Simulation summary

Formula  Space group  System  Theory  Remark  Substitution energy E_sub [eV]
MoVS3Se  P1  Sb_Mo defect (next to 4 S and 2 Se), 1 in every 4 substituted  vdW-DF  doubtful: it includes the strain energy of another functional's geometry  4.39
4Hc-TaSe2  P63mc  Na_Ta defect (site 1 of 2), 1 in every 12 substituted  r²SCAN+D3(BJ)  doubtful: a label or description may not fit the structure that was computed  2.01
Mg2PN3  Cmc21  Se_P defect, 1 in every 6 substituted  hybrid DFT (HSE06)  -  7.11
MgLaIr2Ge2  P-3m1  Ba_La defect, 1 in every 6 substituted  DFT (r2SCAN)  doubtful  1.27
Hf2Zr2C3O  R-3m  S substituting for O, 1 in 4  hybrid DFT (HSE06)  doubtful: it includes the strain energy of another functional's geometry  2.89
wurtzite-stannite Cu2CdSiS4  -  Pd_Cd defect, 1 in every 4 substituted  DFT (LDA)  doubtful: it includes the strain energy of another functional's geometry  1.49
Mg3Ga2Si3N8  P-4  Ni_Ga defect (site 1 of 2), 1 in every 4 substituted  hybrid DFT (HSE06)  doubtful: it includes the strain energy of another functional's geometry  2.53
Pd9Cu2Bi  P4/mmm  Au_Pd defect (site 2 of 4), 1 in every 18 substituted  rev-vdW-DF2  doubtful: it includes the strain energy of another functional's geometry  -0.11
ScMoNi6  Pmm2  Mn_Mo defect, 1 in every 4 substituted  DFT (r2SCAN)  -  -0.09
ordered In0.75Al0.25As  Amm2  Ga_In defect (site 1 of 2), 1 in every 12 substituted  r²SCAN+rVV10+SOC  doubtful: it includes the strain energy of another functional's geometry  -0.08
Sr3BiO6  R-3  Sb_Bi defect (site 2 of 2), 1 in every 4 substituted  PET-OMat-S (machine-learned potential)  -  -2.42
tolovkite (IrSbS)  P213  P substituting for S, 1 in 8  DFT (LDA)  doubtful: it includes the strain energy of another functional's geometry  0.88